DFT results

Formula, Space group, Theory, Result
half-Heusler YNiBi, -, DFT (r2SCAN), density 8.83 g/cc; energy relative to competing phases -3 meV per atom; cohesive energy of the solid 4.44 eV atom⁻¹
BeB2S4, P42/m, GW (G₀W₀@r²SCAN), calculated bandgap energy 4.92 eV